crystal; space group; method; remark; enthalpy of formation [eV per atom]
Sr₃Sn₂GeF₁₈; R32, No. 155; r2SCAN meta-GGA; -; -3.31
Ti₂FeIr₂PdZnGa; I2₁2₁2₁, No. 24; MACE-MPA-0 (machine-learned potential); -; -0.60
Ca6Sb5P; P31m; DFT (PBEsol); -; -0.93
dibarium stannate (Ba₂SnO₄); Ama2, No. 40; HSE06 hybrid DFT; -; -2.32
Pt2Ni; I41/amd; MS-B86bl; doubtful: it includes the strain energy of another functional's geometry; -0.08
Nb₄AlGeC₂; P6̄m2, No. 187; r2SCAN+D3(BJ)-ATM; -; -0.62
Ru₆Ge₂Si; P6̄2m, No. 189; PET-OMat-S (machine-learned potential); -; -0.09
Rb₂LiCrI₆; P3̄m1, No. 164; PET-OMat-S (machine-learned potential); -; -1.14